Within HSE06, CaNiCl6 (R-3, #148) is found to have a formation energy per atom of -1.1 eV/atom.
Within r2SCAN, Ag2CuSiS2Se2 (C2, #5) is found to have a formation energy per atom of -0.3 eV/atom.
Within AM05, RuTe5 (Cmmm, #65) (remark: doubtful: it includes the strain energy of another functional's geometry) is found to have a formation energy per atom of 0.1 eV/atom.
Within LDA, Pd2B (I4/mcm, #140) (remark: doubtful: it includes the strain energy of another functional's geometry) is found to have a formation energy per atom of -0.1 eV/atom.
Within PBEsol, Mo2Ga3Si (Fdd2, #43) is found to have a formation energy per atom of -0.1 eV/atom.
Within optB86b-vdW, C18H10Cl2P2O4 (P21/c, #14) (remark: doubtful: it includes the strain energy of another functional's geometry) is found to have a formation energy per atom of -0.2 eV/atom.
LiBiSi2O6 (R3, #146) was studied in HSE06, where its formation energy per atom equals -2.1 eV/atom.
Within SCAN, ordered Cs0.5Rb0.5MgSb0.75As0.25 (I4mm, #107) is found to have a formation energy per atom of -0.7 eV/atom.
Within BLYP, Tl2NbSCl5 (I4mm, #107) is found to have a formation energy per atom of -1.3 eV/atom.
Within LDA, 2H-YCuO2 (remark: doubtful: it includes the strain energy of another functional's geometry) is found to have a formation energy per atom of -2.6 eV/atom.
MoPt2Al4 (R-3m, #166) was studied in MACE-MPA-0 (machine-learned potential), where its formation energy per atom equals -0.7 eV/atom.
HgAlSbS (R3m, #160) was studied in PBEsol, where its formation energy per atom equals -0.3 eV/atom.
MgZn2Te3 (Imm2, #44) was studied in PET-MAD-S 1.6 (machine-learned potential), where its formation energy per atom equals -0.7 eV/atom.
Within PET-OMat-S+D3(BJ) (machine-learned potential), C10H4Cl2N4Te4 (P21/c) (remark: doubtful: it relaxed to a cell whose proportions differ from the given one's by over 8%) is found to have a formation energy per atom of 0.1 eV/atom.
MgAu2Ga (Fm-3m) was studied in MS1, where its formation energy per atom equals -0.5 eV/atom.
Within LDA, BaNiPb3 (I4mm, #107) is found to have a formation energy per atom of -0.4 eV/atom.